Simulation summary

Compound  Space group  Case  Functional  Remark  Result
isolated neutral P–Pd atom pair  -  vs. Ecm, classical scattering on the repulsive part of V(r), lowest state found  scalar-relativistic Hartree-Fock  not checked against measurements  momentum-transfer cross section (at 100 eV) 3.63 Å²; momentum-transfer cross section (at 300 eV) 2.31 Å²; momentum-transfer cross section (at 1000 eV) 1.19 Å²; momentum-transfer cross section (at 3000 eV) 0.576 Å²
reaction Ti(N(CH3)2)3(Cp)* → Ti(cyclo[CCHCHCHCH])(N(CH3)2)3* + H* on Si-terminated C49-TiSi2(021) (axes a < c < b)  -  -  optB88-vdW//rev-vdW-DF2  the same calculation in rev-vdW-DF2 missed its lab check  activation barrier from the adsorbed reactant 0.95 eV; energy of the transition state relative to the gas-phase reactant -0.40 eV
Cl segregated at the Σ9 (221)[1-10] symmetric tilt grain boundary in fcc Ir  -  one Ir atom replaced by solute per 0.89 nm² of GB, 1.1 Å from the boundary plane  r²SCAN  this method missed its lab check; the solute relaxes over 1 Å off that site  segregation energy from a substitutional site in bulk Ir (negative if bound) -1.40 eV
surface-bound CH3C(CH3)NH on (10-11)-oriented hexagonal MoSi2 with silicon termination  -  -  rev-vdW-DF2  this method missed its lab check on binding energies  harmonic free energy of adsorption at 10 Pa (200 °C) -0.45 eV; harmonic free energy of adsorption at 10 Pa (300 °C) -0.15 eV; harmonic free energy of adsorption at 10 Pa (400 °C) 0.14 eV
Ru(CO)4 adsorbed on the Ru (0001) facet  -  -  rev-vdW-DF2  this method missed its lab check; some starts fell apart, so it may be short-lived  adsorption energy (negative if bound) -4.19 eV; formation energy (against Ru(s), CH4(g), H2O(g) and H2(g)) 4.84 eV
rocksalt-structured SrO/BaO superlattice with (111) interfaces  -  alternating 2 and 1 cation layers, zero stress, space group P-3m1, pseudocubic axes with a ≤ b ≤ c  LDA  not checked against measurements  lattice constant a 5.192 Å; lattice constant b 5.192 Å; lattice constant c 5.192 Å; volume per formula unit 34.99 Å³; largest deviation of a cell angle from 90° 0.3 degrees
rutile-type TiO2 with 2 Te substituted for Ti per 8 formula units  -  one SQS realization, zero-stress geometry, s.g. Cm, axes in the parent rutile setting with a ≤ b  r2SCAN+rVV10  not checked against measurements; undoped rutile TiO2 comes out much too soft; includes local shifts around the defects  mean polar displacement of Ti along a 0.018 Å; mean polar displacement of Ti along b 0.018 Å; mean polar displacement of Ti along c 0.115 Å
Rh(111) + adatom  -  reaction Rh(HCOO)2* → Rh(HCOO)2(g) at the added Rh atom (originally bonded to 3 Rh), cell area 1.55 nm²  rev-vdW-DF2//r2SCAN+rVV10  not checked against measurements; its electronic state is in doubt; r2SCAN+rVV10's magnetism here may be an artefact  desorption energy of the etch product 3.65 eV
cubic diamond (C)  -  (H(i)–v(C)) defect complex, charge 0, spin 3/2, about C3v symmetry, nucleus: C with 4 C at 1.54 Å, 2.52 Å from the atom with the most spin, mean of 3 alike, the lower in isotropic coupling's size of 2 such  r2SCAN on HSE06 geometries  a state with opposed spins is lower; not HSE06's ground state; in a test radical the isotropic part was over 25% off the all-electron value  isotropic ¹³C hyperfine coupling a 4.41 MHz; axial ¹³C hyperfine coupling b (A∥ = a + 2b) -0.39 MHz
ZrO2 (amorphous)  -  reaction Zr-O + H2O → Zr-OH + H-O of one molecule with one Zr-O bond, one bond selected for low E_product, r = 1.96 Å, θ(Zr–O–Zr) = 146°, nearest neighbors of attacked Zr: 6 O, of leaving O: 2 Zr  PBE0-D3(BJ) on r2SCAN+rVV10 geometries  the same calculation in r2SCAN+rVV10 missed its lab check on reaction energies; a learned potential made the glass; other bonds change too; the search is unsure in glasses with a metal; the attacked bond doesn't fully break  reaction energy (from the free gas and the empty glass, negative if favourable) -1.09 eV
bare RuAl(110) surface  -  C atom (bonded to O and Co) of intact adsorbed Co(CO)3(NO), surface concentration Γ = 1.00 nm⁻²  PBEsol ΔSCF on r2SCAN+rVV10 geometries  not checked against measurements; at best metastable, as a reacted form is lower  core-level C 1s binding-energy shift (relative to C bonded to O and Co in gaseous Co(CO)3(NO), after adding the adsorbate-free surface's work function) -3.16 eV
H-containing amorphous SiOCN (11 at.% H, simulated as Si40O40N18C10H14)  -  reaction Si-N + H2O → Si-OH + H-N of one molecule with one Si-N bond, for one typical Si–N bond of length 1.76 Å, Si bound to 2 O and 2 N, departing N bound to 3 Si, Si–N–Si angles of 119° and 124° to this bond  rev-vdW-DF2 on r2SCAN+rVV10 geometries  not checked against measurements; the glass is a bond-switching model; includes a lasting rearrangement of the glass  energy of the molecule beside the bond before it reacts (relative to the free gas and the empty glass) -0.57 eV
gaseous SiHFI  -  name: fluoroiodosilyl radical  ωB97X-D3(BJ)  -  Si-H distance 1.489 Å; Si-F distance 1.604 Å; Si-I distance 2.411 Å; F-Si-H angle 107 degrees; F-Si-I angle 109 degrees; H-Si-I angle 109 degrees
monoclinic HfO2(001) between TaC(001) electrodes  -  mean line of the regular O atoms 3 to 5.5 Å from the metal in the monoclinic HfO2(001) in a stack  LAK ΔSCF on r2SCAN geometries  one small model of the interface; the oxide's binding energies are probably too high  core-level O 1s binding energy (from the Fermi level, calibrated to one measured line) 531.61 eV
wurtzite Al0.75Sc0.25N with La on 12.5% of the cation sites  -  stress-free, one quasi-random Al30Sc12La6N48 cell  r2SCAN+rVV10  this method missed its lab check  optical permittivity perpendicular to c 5.47; optical permittivity along c 5.63
dissociative electron capture by TiF2(NH2) in the gas phase giving TiF2 + NH2⁻  -  -  CCSD(T)//ωB97X-D3(BJ)  not checked against measurements  thermochemical threshold energy at 0 K 3.53 eV
4H-SiC  P63mc  interstitial W, 4H polytype, neutral, averaged over directions  HSE06 (partly with r2SCAN force constants) + T-matrix and Boltzmann transport  the same calculation in r2SCAN missed its lab check; from a small supercell, whose images affect the defect strongly  lattice thermal conductivity at 300 K (1e17 defects/cm³) 463 W/(m K); lattice thermal conductivity at 300 K (1e18 defects/cm³) 411 W/(m K); lattice thermal conductivity at 300 K (1e19 defects/cm³) 268 W/(m K); lattice thermal conductivity at 300 K (1e20 defects/cm³) 105 W/(m K)
cerium-doped Pca2_1 ZrO2 (12.5% of cation sites) with the dopants filling neighbouring cation planes perpendicular to the polar c axis successively  -  zero external stress, Zr28Ce4O64 periodic cell, one domain, index 1 for the long axis and 3 for the polar axis, pointing along P relative to fluorite  r2SCAN+rVV10  not checked against measurements  piezoelectric constant e33 -1.87 C/m²; piezoelectric constant e31 -1.48 C/m²; piezoelectric constant e32 -2.11 C/m²; piezoelectric constant e15 -0.14 C/m²; piezoelectric constant e24 0.70 C/m²
H2O adsorbed on amorphous SiO2 with 4.1 F per nm²  -  coverage 0.69 per nm², intact  r2SCAN+rVV10  one small patch, and a learned potential made the glass; the surface is metastable, as it has a lower form  net Bader charge on the adsorbate 0.00 e; vacuum level shift on adsorption -0.15 eV
HfZrO4  Pc  (H(i)–F(O)) defect complex, atomically ordered alloy, global-minimum geometry for each charge state q  HSE  not checked against measurements  lowest principal value of the elastic dipole (positive if it expands the crystal) (charge 0) -1.1 eV; middle principal value of the elastic dipole (positive if it expands the crystal) (charge 0) 4.5 eV; highest principal value of the elastic dipole (positive if it expands the crystal) (charge 0) 8.0 eV
α-Si3N4  -  Al(i) center  G0W0 from r2SCAN + r2SCAN relaxation energies  a lower state may be missing; the guest may have taken a host atom's site; the host's gap may be too narrow; not converged with the cell's size; not checked against measurements  transition level above valence band (+2/+1) 2.32 eV; transition level above valence band (+1/0) 3.73 eV; transition level above valence band (0/-1) 4.28 eV; transition level above valence band (-1/-2) 5.32 eV
amorphous In-Ga-O with In:Ga = 1:2  -  O atom (bonded to 1 In and 2 Ga; 1.74 Å from the defect) at interstitial H (charge -1; as a hydroxyl; nearest metals Ga at 2.3 Å, Ga at 2.6 Å, Ga at 2.7 Å, In at 2.8 Å and Ga at 3.1 Å)  HSE06 on r2SCAN geometries  such values missed their lab check; a learned potential made the glass; metals trap two of the electrons, and in HSE06 such forms are almost never as stable as charge +1; includes a lasting rearrangement of the glass  quadrupole coupling C_Q of ¹⁷O 4.52 MHz
2×1-reconstructed Si(100) with both atoms of each dimer terminated by one Cl apiece  -  reaction SiHCl3 → SiHCl2* + Cl* (opening one of the surface's Si-Si bonds), 10 Pa gas pressure, 1.18 nm² cell  transition-state theory on HSE06-D3(BJ)//r2SCAN+rVV10  r2SCAN+rVV10 missed its lab check on sticking probabilities; a higher saddle may lie on the way; an unconfirmed saddle; the product can fall back, so it assumes a further step that takes 1 s; with estimated vibrations  log10 of the net rate per site in s⁻¹, ignoring competing reactions (150 °C) -36.6; log10 of the net rate per site in s⁻¹, ignoring competing reactions (250 °C) -29.9; log10 of the net rate per site in s⁻¹, ignoring competing reactions (350 °C) -27.0; log10 of the net rate per site in s⁻¹, ignoring competing reactions (450 °C) -25.1
a-InGaZnO (In:Ga:Zn = 2:3:1)  -  Ga atom (neighbours O at 1.78, 1.80, 1.91 and 1.93 Å; nearest metal Ga at 2.95 Å; 4.72 Å from the defect) at an O vacancy (charge +1; the missing O was bonded to 1 In and 2 Ga; nearest metals Ga at 1.7 Å, In at 2.1 Å, Ga at 2.6 Å, Ga at 2.6 Å and Ga at 3.4 Å)  r²SCAN  a learned potential made the glass; this form is never the stable one in HSE06  net s spin on the atom (in its PAW sphere) 0.004 electrons; net p spin on the atom (in its PAW sphere) 0.004 electrons; net d spin on the atom (in its PAW sphere) 0.001 electrons
Sc,Ta-codoped polar orthorhombic Hf0.5Zr0.5O2 (Pca2₁) with 6.25% Sc and 6.25% Ta on the cation sites  -  no applied stress, one quasirandom Hf14Zr14Sc2Ta2O64 supercell, lowest-energy route found for polarity inversion of 32 f.u., path unconstrained  HSE06 on r2SCAN+rVV10 geometries  not checked against measurements  switching barrier 65.9 meV per formula unit
gas-phase ligand exchange SiH3N(CH3)2 + Al(CH3)3 → SiH3CH3 + Al(N(CH3)2)(CH3)2  -  -  PW6B95-D3(BJ)//ωB97X-D3(BJ)  not checked against measurements  activation enthalpy at 298 K (from separated reactants, singlet path) 0.9 kJ/mol
a regular O atom near the interface of amorphous Al2O3 on amorphous InGa3Zn2O8  -  3.1 Å into the amorphous Al2O3 from interface 2, total charge +1, reaction: O-H → H on another O, sought towards the channel's middle  r2SCAN + transition-state theory with a kT/h prefactor  one path at one site in one model; not checked against measurements  log10 of the zero-point-corrected reverse rate per second (at 125 °C) 11.0; log10 of the zero-point-corrected reverse rate per second (at 400 °C) 12.0
Ti2Cd  I4/mmm  r2SCAN structure  LAK + Boltzmann transport with a constant relaxation time  the same calculation in r2SCAN missed its lab check on Hall coefficients for a constant mean free path; a component's sign depends on the scattering that is assumed  ordinary weak-field Hall coefficient at 295 K (negative if electron-like) (field along a) 11.0 ×10⁻¹⁰ m³/C; ordinary weak-field Hall coefficient at 295 K (negative if electron-like) (field along c) 2.42 ×10⁻¹⁰ m³/C; ordinary weak-field Hall coefficient at 295 K (negative if electron-like) (averaged over directions) 8.11 ×10⁻¹⁰ m³/C
gas-phase negative ion formation via e⁻ + AlCl(OH)2 → Al(OH)2⁻ + Cl  -  -  CCSD(T)//ωB97X-D3(BJ)  not checked against measurements  thermochemical threshold energy at 0 K 3.65 eV
amorphous phase of InGaZnO4 (3 K/ps quench)  -  O atom (bonded to 1 In, 1 Ga and 1 Zn; to 2 In, 1 Ga and 1 Zn without the defect; 3.70 Å from the defect) at interstitial H (charge -1; as a hydroxyl; nearest metals Ga at 2.4 Å, In at 2.6 Å, Ga at 2.7 Å, Ga at 2.9 Å and Zn at 3.1 Å)  r²SCAN  such values missed their lab check; a learned potential made the glass; metals trap two of the electrons, and in HSE06 such forms are almost never as stable as charge +1  quadrupole coupling C_Q of ¹⁷O -3.09 MHz; field-gradient asymmetry η 0.74
Cu  Fm-3m  freestanding 3.03-nm-thick (110)-oriented thin film, 24-monolayer film, J ∥ [1-10], 300 K  PBEsol on rescaled r2SCAN geometries  not checked against measurements  ballistic conductance per width 45.1 G₀/nm; ballistic conductance per cross-sectional area 1.16 ×10¹⁵ S/m²; ratio to the bulk's ballistic conductance per area 0.977; ratio to the bulk's conductivity (at the same constant relaxation time) 0.917
isolated neutral Ni–Cs atom pair  -  lowest state identified, atoms colliding head-on, vs. initial relative kinetic energy  scalar-relativistic r2SCAN  not checked against measurements  distance of closest approach (at 1000 eV) 0.634 Å; distance of closest approach (at 3000 eV) 0.4551 Å